According to r2SCAN+rVV10, the reaction Sr(CH3COO)* + F* + CH3COOH(g) → Sr(CH3COO)2* + HF(g) at a top Sr atom (originally bonded to 7 F) on SrF2(111) slab (surface area of 1.29 nm² per cell) (remark: not checked against measurements) has a reaction energy of the ligand uptake step of 0.08 eV.
According to HSE06-D3(BJ)//r2SCAN+rVV10, the reaction ZrI3* + F* + SiI4(g) → ZrI4* + SiFI3(g) at a top Zr atom (originally bonded to 6 F) on glassy ZrF4 (surface area of 1.39 nm² per cell) (remark: not checked against measurements; one site of one small amorphous model) has a reaction energy of the ligand uptake step of -0.20 eV.
At the HSE06-D3(BJ)//r2SCAN+rVV10 level, the reaction Al(CF3COO)* + F* + CF3COOH(g) → Al(CF3COO)2* + HF(g) at a top Al atom (originally bonded to 3 O and 3 F) on fluorinated α-Al2O3(0001), with 15.3 F per nm² (1.37 nm² cell) (remark: not checked against measurements; a state may be metastable) shows a reaction energy of the ligand uptake step of 0.98 eV.
According to ωB97M-V//r2SCAN+rVV10, the reaction Hf(acac)3* + F* + Hacac(g) → Hf(acac)4* + HF(g) at a top Hf atom (originally bonded to 6 F; already out on the surface, 6.3 Å from its lattice site) on HfO2(-111) (monoclinic, fluorinated surface, 18.3 F/nm²) (reconstructed surface, 1.31 nm² cell) (remark: not checked against measurements; a state may be metastable; crowded by its periodic images; the surface has many rebuilt forms, and lower ones may exist; the surface is metastable, as it has a lower form) has a reaction energy of the ligand uptake step of 0.48 eV.
According to r2SCAN+rVV10, the reaction Zr(OH)2* + F* + H2O(g) → Zr(OH)3* + HF(g) at a top Zr atom (originally bonded to 6 F) on β-ZrF4(100) slab (surface area of 1.54 nm² per cell) (remark: not checked against measurements) has a reaction energy of the ligand uptake step of 0.40 eV.
At the RPBE//r2SCAN+rVV10 level, the reaction Al* + TMEDA(g) → Al(TMEDA)* (TMEDA = tetramethylethylenediamine) at a top Al atom (originally bonded to 6 F) on α-AlF3(01-12) at its sixfold site (1.92 nm² cell) (remark: not checked against measurements) shows a reaction energy of the ligand uptake step of -0.26 eV.
According to ωB97M-V//r2SCAN+rVV10, the reaction In* + F* + Htfac(g) → In(tfac)* + HF(g) (tfac = trifluoroacetylacetonate) at a top In atom (originally bonded to 6 F) on InF3(01-12) slab (surface area of 1.17 nm² per cell) (remark: not checked against measurements) has a reaction energy of the ligand uptake step of -0.47 eV.
According to rev-vdW-DF2//r2SCAN+rVV10, the reaction InCl3(THF)* + THF(g) → InCl3(THF)2* at a top In atom (originally bonded to 5 O) on bare bixbyite In2O3(111) (1.78 nm² cell) (remark: not checked against measurements; a state may be metastable) has a reaction energy of the ligand uptake step of -0.70 eV.